DFT results

Q: What does LAK on r²SCAN geometries give for an O atom (bonded to 1 In, 1 Ga and 1 Zn; 2.63 Å from the defect) at an O vacancy holding one H (charge +1; as H on metal; the missing O was bonded to 1 In, 1 Ga and 2 Zn; nearest metals Ga at 1.9 Å, Zn at 2.1 Å, Zn at 2.5 Å, In at 2.6 Å and Ga at 3.5 Å) in amorphous InGaZnO4 (cooled at 3 K/ps) (remark: such values missed their lab check; a learned potential made the glass)?
A: The ¹⁷O NMR quadrupolar coupling parameter C_Q is 5.89 MHz.